r²SCAN run on LiZr₂Zn₃ intermetallic (R3̄m) finished: formation energy from the elements = -0.2 eV atom⁻¹
r2SCAN+rVV10 run on BeAu₂O₃(OH)F (P2₁/m) finished: formation energy from the elements = -1.2 eV atom⁻¹
r²SCAN run on Co₂Al₃ intermetallic (P3̄m1) finished: formation energy from the elements = -0.3 eV atom⁻¹
r2SCAN+rVV10 run on Ni₁₂GaTe₂₀Cl₃ (C2/m) finished: formation energy from the elements = -0.3 eV atom⁻¹
r²SCAN run on scheelite DyVO₄ finished: formation energy from the elements = -3.3 eV atom⁻¹
r²SCAN run on Pm₂Ti₂O₇ (promethium titanium oxide) (Fd3̄m) finished: formation energy from the elements = -3.6 eV atom⁻¹
r²SCAN run on Th3Si2 (P4/mbm) finished: formation energy from the elements = -0.7 eV atom⁻¹ [experiment: formation enthalpy = -284.9 kJ/mol (tetragonal, 298 K)]
rev-vdW-DF2 run on BiTcO5 (P-1) finished: formation energy from the elements = -1.5 eV atom⁻¹